Simulation summary

crystal & symmetry & case & functional & remark & result \\
\hline
WCr & Pm-3m & - & LDA & - & N(E) within ~0.2 eV of E$_{F}$ 0.569 states/eV per atom; average Fermi velocity 4.720 10⁵ m/s \\
SrAl$_{3}$Si (strontium aluminum silicide) & I4mm, No. 107 & - & r2SCAN+SOC & - & N(E) within ~0.4 eV of E$_{F}$ 0.370 states/eV per atom \\
Ti-Cu-Au compound TiCuAu$_{8}$ & C2/m, No. 12 & - & PBEsol+DMFT & - & maximum dynamically screened moment of a d shell in the paramagnetic state 0.296 μB; maximum instantaneous local moment of a d shell 1.677 μB; mass enhancement factor 1.147 \\
BiSb$_{5}$Te$_{9}$ & P3m1, No. 156 & neutral tellurium vacancy (site 9 of 9), 45-atom supercell & optB88-vdW & - & theoretical widest band gap in the vicinity of the Fermi level 0.334 eV; theoretical ε(lowest unoccupied) − ε(highest occupied) 0.334 eV \\
HfSHBr & R3m, No. 160 & - & GLLB-SC & - & directional harmonic mean hole mass ⟨1/m$_{h}$*⟩⁻¹ 0.922 mₑ \\
epsilon-HFeO$_{2}$ & Pmn2$_{1}$, No. 31 & - & r2SCAN+rVV10 & - & net magnetization 1.2 μ_B/atom \\
SrNi12B6 & R-3m & Au substituting for Ni (3-fold site), 8.33% Au & LDA & - & N(E) within ~0.4 eV of E$_{F}$ 0.483 states/eV per atom \\
(010) GeSiC surface & Cm, No. 8 & 9.9 Å thick & BEEF-vdW & doubtful: it includes the strain energy of another functional's geometry & surface energy 1.0 J/m^2 \\
Au3Ag6In2 & - & (001) film, about 10 Å thick (on the ordered crystal's own axes), with Bi for the outermost Ag & HISS & - & theoretical VBM–CBM gap 0.0 eV \\
Cd$_{5}$Hg$_{2}$Se$_{7}$ (cadmium mercury selenide) & P1, No. 1 & neutral cadmium vacancy (site 2 of 5), pure-element reservoirs, 28-atom supercell & GGA-PBEsol & - & E$_{form}$ 3.1 eV \\
Ba-Ca-Ir-Ga compound BaCaIrGa & R3m, No. 160 & - & r²SCAN & - & ΔH$_{f}$ -0.5 eV atom⁻¹ \\
HfMn4Al & F-43m & - & LDA & doubtful & largest local magnetic moment (spin contribution) 0.003 μB \\
Pt2Si & P31m & - & BLYP & - & N(E) within ~0.4 eV of E$_{F}$ 0.217 states/eV per atom \\
FeCr2S4 & C2/m & (010) surface, 6.2 Å film & r²SCAN & doubtful & work function Φ 5.1 eV \\
Hf$_{2}$TiGeO$_{8}$ & P2/m, No. 10 & - & DD-RSH-CAM & - & theoretical widest band gap in the vicinity of the Fermi level 5.112 eV; theoretical ε(lowest unoccupied) − ε(highest occupied) 5.112 eV \\
BaSF & C2/m, No. 12 & - & HSE & - & ΔH$_{f}$ -2.8 eV atom⁻¹ \\